Calculated properties

Within hybrid DFT (HSE06), zirconium on the titanium site (Zr$_{Ti}$) in Hf-Ti-Ir-Zn compound HfTiIr$_4$Zn$_2$ [P4/mmm] (1/4 substitution) (remark: doubtful: it includes the strain energy of another functional's geometry) is found to have an energy of substitution of 0.3 eV. Arsenic on the germanium site (As$_{Ge}$) (site 1 of 3) in La$_2$Ni$_3$MnGe$_4$ (lanthanum nickel manganese germanide) [P$\bar{4}$m2] (1/16 substitution) was studied in PET-OMat-S (machine-learned potential), where its energy of substitution equals -0.3 eV. Si substituting for Ga in Ca5GaGe2 [I4/mcm] (1 in 4) was studied in rMS-RPBEl (remark: doubtful: it includes the strain energy of another functional's geometry), where its energy of substitution equals -0.2 eV. Germanium on the sulfur site (Ge$_{S}$) in chalcopyrite GaCuS$_2$ (1/16 substitution) was studied in DFT (PBEsol), where its energy of substitution equals 2.5 eV. Within DFT (r2SCAN), Al substituting for Zn (6-fold site) in Cu2ZnO4 [R3m] (1 in 4) (remark: doubtful) is found to have an energy of substitution of -5.3 eV. Silicon on the phosphorus site (Si$_{P}$) (site 4 of 4) in Al$_2$InBP$_4$ [Pm] (1/16 substitution) was studied in DFT (PBEsol), where its energy of substitution equals 0.9 eV. Iridium on the platinum site (Ir$_{Pt}$) (site 2 of 2) in D022 Pt$_3$V [I4/mmm] (1/24 substitution) was studied in DFT (r2SCAN), where its energy of substitution equals 0.4 eV. Oxygen on the nitrogen site (O$_{N}$) (site 3 of 7) in Sc$_4$In$_3$N$_7$ (scandium indium nitride) [Imm2] (1/14 substitution) was studied in MACE-MPA-0 (machine-learned potential), where its energy of substitution equals -3.0 eV.